DFT results

Calculations on Cu(100) with adsorbed SF₆ and no other surface species or termination layer (0.99 intact molecules per nm²) with r2SCAN+rVV10 (remark: this method missed its lab check; at best metastable, as a reacted form is lower in r2SCAN+rVV10) yield a binding energy to the surface (negative if bound) of -0.27 eV.